Calculated properties

* Heusler Co2FeSi: r²SCAN + SOC spin magnetisation 1.59 T [experimental value: saturation magnetisation = 1.508 T (L21)]
* Cs3GdV2O8 [P-3m1]: r²SCAN + SOC spin magnetisation 0.30 T
* Sc3Fe7Al2 [R-3m]: r²SCAN + SOC spin magnetisation 0.82 T
* VFe2Co [F-43m]: r²SCAN + SOC spin magnetisation 1.42 T